Simulation summary

formula; space group; case; method; result
BaCa(CO3)2; P21/m; (012) surface; r2SCAN; E_vac − E_VBM 5.84 eV
B1 quicklime; -; O interstitial; r2SCAN, against HSE06's band edges; "donor depth below Ec 4.74 eV; acceptor ionisation energy (EA − EV) 3.34 eV; depth ΔE of the deepest defect level from the closer of Ec and Ev 1.98 eV"